HSE06 gives Pt on Mg's site in MgO [Fm-3m] (charge +1, spin 1/2, about D4h symmetry, nucleus: Mg with 6 O at 2.07 to 2.15 Å, 3.01 Å from the atom with the most spin, mean of 8 alike) (remark: the isotropic part lacks core polarization) a ²⁵Mg Fermi contact term a_iso of 0.65 MHz and a ²⁵Mg axial hyperfine parameter b (A∥ = a + 2b) of -0.12 MHz.